{"compound": "SiC", "space_group": "F-43m, cubic", "system": "shear plane (111), shear direction [11-2], remaining stresses zero", "method": "r²SCAN", "shortest Si–C bond length at peak stress among bonds present in the unstrained crystal [Å]": 1.85, "length of the longest original Si–C bond at the stress maximum [Å]": 2.00}
{"compound": "Si", "space_group": "Fd-3m, cubic", "system": "ordered substitutional alloy with C occupying 1/32 of the Si sites, neutral Si₃₁C supercell, space group I-43m, uniaxial tension along [111], all other stress components relaxed", "method": "r²SCAN", "shortest Si–C bond length at peak stress among bonds present in the unstrained crystal [Å]": 1.99, "length of the longest original Si–C bond at the stress maximum [Å]": 2.41, "d_min(Si–Si) at peak stress (neighbor pairs of the unstrained lattice) [Å]": 2.34, "max. Si-Si interatomic distance at max. stress (zero-strain neighbor list) [Å]": 2.68}
{"compound": "gaseous SiMe2Et", "system": "name: ethyldimethylsilicon", "method": "ωB97X-D3(BJ)", "center-to-ligand d_min(Si–C) [Å]": 1.881, "maximum centre-to-ligand Si–C distance [Å]": 1.886, "C–Si–C valence angle [degrees]": 110}
{"compound": "gaseous SiMe2(iPr)⁻", "system": "singlet, anion of: isopropyldimethylsilicon", "method": "ωB97X-D3(BJ)", "center-to-ligand d_min(Si–C) [Å]": 1.950, "maximum centre-to-ligand Si–C distance [Å]": 1.960, "smallest carbon–silicon–carbon angle [degrees]": 97, "max. bond angle C-Si-C [degrees]": 98}
{"compound": "gaseous SiCpH⁻", "system": "doublet, rearranged, anion of: (cyclopentadienyl)hydridosilicon", "method": "ωB97X-D3(BJ)", "d_min(Si–C) [Å]": 2.075, "d_min(Si–H) [Å]": 1.550}
{"compound": "gaseous Si(allyl)(NMe2)3", "method": "PBE0-D3(BJ)", "min. d(Si-C) (central atom–ligand) [Å]": 1.890, "longest Si-C bond length, centre to ligand [Å]": 3.761, "Si-N internuclear separation (center-ligand) [Å]": 1.723, "intrinsic atomic orbital charge on the central Si [e]": 1.42, "net Bader charge on the Si center [e]": 3.08}
{"compound": "gaseous SiCp(OMe)3", "method": "PBE0-D3(BJ)", "min. d(Si-C) (central atom–ligand) [Å]": 1.884, "longest Si-C bond length, centre to ligand [Å]": 3.571, "Si-O internuclear separation (center-ligand) [Å]": 1.628, "intrinsic atomic orbital charge on the central Si [e]": 1.71, "net Bader charge on the Si center [e]": 3.17}
{"compound": "gaseous SiEt3Cl⁺", "system": "doublet, cation of: chlorotriethylsilane", "method": "ωB97X-D3(BJ)", "center-to-ligand d_min(Si–C) [Å]": 1.843, "maximum centre-to-ligand Si–C distance [Å]": 2.164, "distance between Si and Cl [Å]": 2.009, "smallest carbon–silicon–carbon angle [degrees]": 103, "max. bond angle C-Si-C [degrees]": 120, "θ_min(C–Si–Cl) [degrees]": 100}
{"compound": "gaseous SiMe(CF3)", "system": "name: methyl(trifluoromethyl)silicon", "method": "ωB97X-D3(BJ)", "center-to-ligand d_min(Si–C) [Å]": 1.879, "maximum centre-to-ligand Si–C distance [Å]": 1.977, "C–Si–C valence angle [degrees]": 94}